Calculated properties

According to r2SCAN+U, PuCaGe₂O₇ (C2) has an energy above hull (E_hull) of 60 meV/atom and a D_calc of 5.64 g/cc. According to r²SCAN, Ag7CuF12 (R-3) has a volume per atom of 14.3 Å³/atom. At the r²SCAN level, Pd8SnBi2 (C2/m) shows a mean net atomic charge of Pd from Bader analysis of -0.25 e, a mean net atomic charge of Sn from Bader analysis of 0.84 e and a mean net atomic charge of Bi from Bader analysis of 0.56 e. At the r²SCAN level, V₁₁Ir intermetallic (Immm) shows an imaginary part of the interband dielectric function at 3 eV of 23 and an imaginary part of the interband dielectric function at 5 eV of 8.5. According to r2SCAN+rVV10, C₁₆H₁₆Cl₂O₂Sn (Cc) has a mean net atomic charge of Sn from Bader analysis of 1.83 e, a mean net atomic charge of H from Bader analysis of 0.05 e, a mean net atomic charge of C from Bader analysis of 0.02 e, a mean net atomic charge of O from Bader analysis of -1.28 e and a mean net atomic charge of Cl from Bader analysis of -0.22 e. According to r²SCAN, lithium scandium uranium selenide (Li₄Sc₃USe₈) (R3̄m) has a net magnetization of 0.19 μB per atom. According to r²SCAN, Y₁₁Ni₄Zn₉ intermetallic (Cmmm) has a mean atoms-in-molecules (AIM) basin volume for Y of 17.1 Å^3, a mean atoms-in-molecules (AIM) basin volume for Ni of 20.8 Å^3 and a mean atoms-in-molecules (AIM) basin volume for Zn of 25.6 Å^3. According to r2SCAN shifted to the HSE06 gap, erbium actinium scandium oxide (ErAc₂ScO₆) (P2₁/c) has a n∞ of 2.00, an electronic contribution to the dielectric constant of 4.00, an index of refraction at 589 nm of 2.03, a Δn (long-wavelength limit) of 0.023, a birefringence Δn at 589 nm of 0.025 and a νd of 46. According to r²SCAN, gadolinium rhodium boride (GdRh₄B₄) (P4₂/nmc) has a net magnetization of 0.00 μB per atom. According to r²SCAN, francium bismuth fluoride (FrBi₄F₁₃) (I4̄) has a Bi 6s PDOS per atom integrated over occupied states of 1.8, a bismuth 6s band centre (filled states only, valence band top at zero) of -6.80 eV, a Bi 6p PDOS per atom integrated over occupied states of 1.0, a bismuth 6p band centre (filled states only, valence band top at zero) of -3.35 eV, a F 2p PDOS per atom integrated over occupied states of 5.6 and a fluorine 2p band centre (filled states only, valence band top at zero) of -2.15 eV. According to r²SCAN, Hf₃Cu₈ intermetallic (Pnma) has a width of the hyperbolic region of 0.00 eV and a mean imaginary part of the interband dielectric function from 800 to 2500 nm of 56. According to r²SCAN, PrTa3O9 (P21/m) has a mean atoms-in-molecules (AIM) basin volume for Pr of 16.8 Å^3, a mean atoms-in-molecules (AIM) basin volume for Ta of 9.1 Å^3 and a mean atoms-in-molecules (AIM) basin volume for O of 13.9 Å^3. According to r2SCAN+U+rVV10 shifted to the HSE06 gap, sodium lithium manganese bromide (Na₃Li₃MnBr₈) (R3̄m) has a n∞ of 1.78, an electronic contribution to the dielectric constant of 3.16, an index of refraction at 589 nm of 1.81, a Δn (long-wavelength limit) of 0.005, a birefringence Δn at 589 nm of 0.006 and a νd of 36. According to r2SCAN+rVV10, Sb₄O₅Cl₂ (P2₁/c) has a stiffness coefficient c44 of 16.4 GPa, a stiffness coefficient c55 of 23.1 GPa, a stiffness coefficient c66 of 24.1 GPa, a stiffness coefficient c15 of 1.2 GPa, a stiffness coefficient c25 of 5.9 GPa and a stiffness coefficient c35 of -23.6 GPa. According to r²SCAN, tantalum molybdenum carbide (TaMoC) (C2/m) has a ρλ figure of merit along the worst transport axis of 16.0 ×10⁻¹⁶ Ω m². According to r²SCAN, Zr2Ni3Rh3 (Pmmm) has a d ln M/d ln V of 1.43 and a bulk modulus (K) of 201 GPa. At the r²SCAN level, calcium silver oxide (CaAgO₂) (Cmmm) shows an imaginary part of the interband dielectric function at 0.5 eV of 27, an imaginary part of the interband dielectric function at 0.75 eV of 27, an imaginary part of the interband dielectric function at 1 eV of 15, an imaginary part of the interband dielectric function at 1.25 eV of 8.3, an imaginary part of the interband dielectric function at 1.5 eV of 8.7 and an imaginary part of the interband dielectric function at 2 eV of 3.6. According to r²SCAN, Ba₃Rh₂In₃ intermetallic (Cmcm) has a plasma frequency of 2.53 eV, a r.m.s. Fermi speed of 3.30 ×10⁵ m/s, an interconnect figure of merit ρλ of 27.2 ×10⁻¹⁶ Ω m², a lowest Drude plasma frequency of 1.66 eV, a largest principal plasma frequency of 3.25 eV and a ρλ product along the best axis of 17.0 ×10⁻¹⁶ Ω m². According to r²SCAN, In₃Sn₃Bi intermetallic (P1̄) has a mean atoms-in-molecules (AIM) basin volume for In of 26.4 Å^3, a mean atoms-in-molecules (AIM) basin volume for Sn of 28.6 Å^3 and a mean atoms-in-molecules (AIM) basin volume for Bi of 31.6 Å^3. According to r2SCAN + spin-orbit coupling, LiTiO(PO4) (Pnma) has a valence-band spin splitting of 0.00 meV, an α (VB spin splitting) of 0.00 eV Å, a spin-splitting energy ΔE (CB) of 0.00 meV and a linear spin-splitting coefficient of the conduction band of 0.00 eV Å. At the r²SCAN level, Y₃Ni₅Al₁₉ intermetallic (Cmcm) shows a volume per atom of 16.0 Å³/atom. At the r²SCAN level, ZrIr₂Zn intermetallic (P4/mmm) shows an electric field gradient Vzz at Zr of 2.98 ×10²¹ V/m², a Zr-site field-gradient asymmetry parameter of 0.00, a Zr quadrupolar coupling constant CQ (absolute value) of 12.7 MHz, a highest NQR transition frequency for Zr of 3.80 MHz, an electric field gradient Vzz at Zn of -0.94 ×10²¹ V/m² and a Zn-site field-gradient asymmetry parameter of 0.00. According to r²SCAN, Ni3Cu4Ge2 (P-62m) has a D(EF) of 0.36 per eV per atom. According to r²SCAN, Ba₆PtIn₂ intermetallic (P2₁/c) has an enthalpy of formation of -0.50 eV/atom.